Calculated properties

Q: What does r2SCAN+rVV10 give for α-PbO<sub>2</sub>-structured TiO<sub>2</sub> with 2 Y_Ti and 1 Mo_Ti substitutions in 16 formula units (space group P1, fully optimized lattice, most stable atomic arrangement found) (remark: not checked against measurements; the α-PbO2-type cell is partly reconstructed; the α-PbO2-type cell's phonons weren't tested)?
A: The smallest lattice constant is 4.630 Å, the median cell edge length is 4.986 Å, the largest of the lattice constants a, b and c is 5.536 Å, the V<sub>cell</sub>/Z is 31.93 Å3 and the largest deviation of an atom from its ideal position is 0.53 Å.

Task: estimate the r2SCAN+rVV10 result for anatase TiO<sub>2</sub>:C (1 C_Ti per 16 f.u.) (SG P1, stress = 0) (remark: not checked against measurements).
Answer: smallest lattice constant 3.769 Å, median cell edge length 3.796 Å, largest of the lattice constants a, b and c 9.492 Å, V<sub>cell</sub>/Z 33.95 Å3 and largest deviation of an atom from its ideal position 1.14 Å

Task: estimate the r2SCAN+rVV10 result for TiO<sub>2</sub> (anatase, 16 f.u.) with Ti partially replaced by 1 Ga and 1 V (space group P1, fully optimized lattice, most stable atomic arrangement found) (remark: not checked against measurements).
Answer: smallest lattice constant 3.762 Å, median cell edge length 3.776 Å, largest of the lattice constants a, b and c 9.521 Å, V<sub>cell</sub>/Z 33.82 Å3 and largest deviation of an atom from its ideal position 0.20 Å